Computed values

* NaCaV2O6 (sodium calcium vanadium oxide) [C2/m]: DFT (r2SCAN) (remark: the magnetic order is undecided) largest atom-resolved magnetic moment 0.40 Bohr magnetons, magnetisation μ0M 0.09 T, absolute value of the spin polarization at EF 100 %, energy advantage of parallel spin alignment over the best alternative arrangement 0.0 meV per magnetic atom
* SrNp3As3 (strontium neptunium arsenide) [R3c]: DFT-PBE largest atom-resolved magnetic moment 3.84 Bohr magnetons, magnetisation μ0M 0.93 T, absolute value of the spin polarization at EF 100 %, energy advantage of parallel spin alignment over the best alternative arrangement 159 meV per magnetic atom
* MnTcBr6 (manganese technetium bromide) [P-31m]: r2SCAN+U (remark: the magnetic order is undecided) largest atom-resolved magnetic moment 4.50 Bohr magnetons, magnetisation μ0M 0.09 T, energy advantage of parallel spin alignment over the best alternative arrangement -57 meV per magnetic atom
* CrVO3 (chromium vanadium oxide) [R32]: r2SCAN+U largest atom-resolved magnetic moment 2.38 Bohr magnetons, magnetisation μ0M 0.00 T, energy advantage of parallel spin alignment over the best alternative arrangement -34 meV per magnetic atom
* Ruddlesden–Popper La4Co3O10 [P21/c]: r2SCAN+U largest atom-resolved magnetic moment 2.23 Bohr magnetons, magnetisation μ0M 0.28 T, absolute value of the spin polarization at EF 100 %, energy advantage of parallel spin alignment over the best alternative arrangement 112 meV per magnetic atom
* Sr2Ni5O10Br2 [P-1]: r2SCAN+rVV10 (remark: the magnetic order is undecided) largest atom-resolved magnetic moment 0.81 Bohr magnetons, magnetisation μ0M 0.00 T, energy advantage of parallel spin alignment over the best alternative arrangement -1 meV per magnetic atom
* Ti6IrGe (titanium iridium germanide) [Pm-3]: DFT (r2SCAN) (remark: the magnetic order is undecided) largest atom-resolved magnetic moment 0.09 Bohr magnetons, magnetisation μ0M 0.07 T, absolute value of the spin polarization at EF 6 %, energy advantage of parallel spin alignment over the best alternative arrangement 0.0 meV per magnetic atom
* Zn2FeO3 (zinc iron oxide) [Cmc21]: r2SCAN+U largest atom-resolved magnetic moment 3.30 Bohr magnetons, energy advantage of parallel spin alignment over the best alternative arrangement -65 meV per magnetic atom
* Eu2BeGe3 [P6/mmm]: DFT (r2SCAN) largest atom-resolved magnetic moment 6.83 Bohr magnetons, magnetisation μ0M 0.00 T, absolute value of the spin polarization at EF 0.0 %, energy advantage of parallel spin alignment over the best alternative arrangement -6 meV per magnetic atom
* Mn3Fe2SiO8 [R3m]: r2SCAN+U largest atom-resolved magnetic moment 4.10 Bohr magnetons, magnetisation μ0M 1.16 T, energy advantage of parallel spin alignment over the best alternative arrangement -186 meV per magnetic atom
* SrMnO2 (strontium manganese oxide) [I-42d]: r2SCAN+U largest atom-resolved magnetic moment 4.00 Bohr magnetons, magnetisation μ0M 0.00 T, energy advantage of parallel spin alignment over the best alternative arrangement -60.2 meV per magnetic atom
* MnAg4O2 (manganese silver oxide) [R-3m]: DFT (r2SCAN) largest atom-resolved magnetic moment 2.92 Bohr magnetons, magnetisation μ0M 0.00 T, absolute value of the spin polarization at EF 0.0 %, energy advantage of parallel spin alignment over the best alternative arrangement -52 meV per magnetic atom
* MnThN2 [P3121]: DFT (r2SCAN) largest atom-resolved magnetic moment 2.96 Bohr magnetons, magnetisation μ0M 0.00 T, energy advantage of parallel spin alignment over the best alternative arrangement -350.9 meV per magnetic atom
* Rb2FeScO4 (rubidium iron scandium oxide) [Pc]: r2SCAN+rVV10 largest atom-resolved magnetic moment 3.66 Bohr magnetons, magnetisation μ0M 0.00 T, energy advantage of parallel spin alignment over the best alternative arrangement -4 meV per magnetic atom
* Rb2V2O3S2 [C2/m]: r2SCAN+rVV10 (remark: the magnetic order is undecided) largest atom-resolved magnetic moment 0.88 Bohr magnetons, magnetisation μ0M 0.14 T, absolute value of the spin polarization at EF 100 %, energy advantage of parallel spin alignment over the best alternative arrangement 2 meV per magnetic atom
* FeCO3 (iron carbonate) [C2/c]: r2SCAN+U largest atom-resolved magnetic moment 3.50 Bohr magnetons, magnetisation μ0M 0.00 T, energy advantage of parallel spin alignment over the best alternative arrangement -7 meV per magnetic atom; vs experiment: FeCO3 (calcite type, R-3c): ordered moment 5 μB (for Fe, neutron diffraction)